DFT results

Crystal & System & Functional & Remark & Thermodynamically stable charge state for all Fermi levels in the gap of amorphous In3GaZn2O8 [e] \\
\hline
an O vacancy near the interface of amorphous HfO2 on amorphous In3GaZn2O8 & 2.0 Å into the amorphous HfO2 from interface 1 & TASK & one site in one model; shallow levels aren't counted; a lower structure may be missing & 2 \\
W on In's site near the interface of amorphous Al2O3 on amorphous In3GaZn2O8 & 6.5 Å into the amorphous In3GaZn2O8 from interface 1 & DFT-HSE06 & one site in one model; shallow levels aren't counted & 3 \\